{"formula": "ordered Mg0.25Cd0.75O", "sg": "No. 65", "xc": "r2SCAN meta-GGA", "E_form [eV/atom]": -1.6}
{"formula": "In2C3N6", "sg": "No. 12", "case": "-1.5% uniaxial strain along [100]", "xc": "HSE06 hybrid DFT", "calculated band gap [eV]": 2.6}
{"formula": "Sc2NiBi", "sg": "No. 38", "xc": "r2SCAN meta-GGA", "volume per atom [Å3/atom]": 21}
{"formula": "Ni2SnPbO6", "sg": "R3", "xc": "HISS", "vt (polycrystal) [km s⁻¹]": 3.193, "θD from the mean sound velocity [K]": 474.1}
{"formula": "Zr2MgAl", "sg": "No. 65", "xc": "MS-PBEl", "calculated band gap [eV]": 0.0}
{"formula": "Mn2FeAl3", "sg": "No. 123", "xc": "DFT (PBEsol)", "bulk modulus K [GPa]": 166}
{"formula": "K3Ta2BiO9", "sg": "No. 164", "xc": "HSE06 hybrid DFT", "calculated minimum direct band gap [eV]": 3.479}
{"formula": "Ni2Ag3", "sg": "R-3m", "xc": "SevenNet-l3i5 (machine-learned potential)", "E_form [eV/atom]": 0.2}
{"formula": "CoAlSi", "sg": "No. 11", "case": "at 6 GPa", "xc": "DFT-LDA", "remark": "without LO-TO splitting", "highest Γ-point phonon frequency [cm-1]": 491}
{"formula": "NbCrC2", "sg": "No. 123", "xc": "HSE06 hybrid DFT", "net magnetic moment μ [μ_B/atom]": 0.6}
{"formula": "CaNi3ZnAl", "sg": "No. 10", "case": "-1% uniaxial strain along [100]", "xc": "HSE06 hybrid DFT", "density of states within about 0.2 eV of the Fermi energy [states/eV per atom]": 0.382}
{"formula": "Ca2C3", "sg": "No. 58", "xc": "MACE-MPA-0+D3(BJ) (machine-learned potential)", "softest optical mode frequency at q = 0 (negative if unstable) [cm-1]": -56.75}